Simulation summary

- chalcopyrite ZnSiP2 (I-42d), -2.4% biaxial strain in the (110) plane: N12 calculated lowest direct band-gap energy E$_{dir}$ 1.141 eV [experiment: unstrained ZnSiP2 (chalcopyrite, I-42d): smallest direct gap = 2.96 eV (298 K, at Gamma)]
- ordered Ga$_{0.75}$Al$_{0.25}$Te$_{0.25}$Se$_{0.75}$ (#156), ε$_{biax}$ = +0.5% in the (0001) plane: CHGNet 0.3.0+D3(BJ) (machine-learned potential) strain energy per atom 0.405 meV per atom, mean in-plane stress σ$_{∥}$ (positive = tensile) 0.498 GPa
- AlSrB$_{2}$O$_{6}$ (#148), at 8 GPa: r²SCAN a 4.836 angstrom, lattice parameter c 14.97 angstrom, density ρ 3.816 g/cm^3, mean NN distance 1.525 angstrom, shortest Sr–neighbor distance in the first coordination shell 2.560 angstrom, first-shell Sr bond distance (max.) 2.560 angstrom
- TiV$_{2}$CrN$_{4}$ (titanium vanadium chromium nitride) (#65): r²SCAN net spin moment 0.7 Bohr magnetons per atom
- CIN (Pmmn), at 1.5 GPa: r2SCAN+D3(BJ) (remark: doubtful) m$_{e}$* 1.22 m₀
- ordered PbGe$_{2}$Se$_{0.5}$Te$_{2.5}$ (#12): SevenNet-0 (machine-learned potential) formation energy -0.2 eV atom⁻¹
- Fe$_{4}$Co$_{2}$PdNi intermetallic (#99): MACE-MPA-0 (machine-learned potential) (remark: doubtful: it relaxed to a cell whose proportions differ from the given one's by over 8%) lowest optical phonon frequency at Γ (imaginary shown as negative) 82.58 1/cm
- Hf$_{3}$In$_{5}$ intermetallic (#47): LDA (remark: doubtful: it includes the strain energy of another functional's geometry) formation energy -0.2 eV atom⁻¹
- Mn$_{2}$CoGe (manganese cobalt germanide) (#216): SevenNet-l3i5 (machine-learned potential) volume per atom 12 Å3/atom
- tetragonal PtS, ε$_{biax}$ = +1.5% in the (001) plane: PET-OMAD-S (machine-learned potential) (remark: without LO-TO splitting) highest-frequency Γ mode without LO–TO splitting 457 1/cm
- CuKC$_{2}$N$_{2}$ (#166): r²SCAN hole conductivity effective mass (directional harmonic mean) 4.622 m₀
- Ti12CO3N2 (Cmm2): r²SCAN a 6.997 angstrom, lattice parameter b 7.008 angstrom, lattice parameter c 9.075 angstrom, density ρ 4.944 g/cm^3, mean NN distance 2.062 angstrom, shortest Ti–neighbor distance in the first coordination shell 2.038 angstrom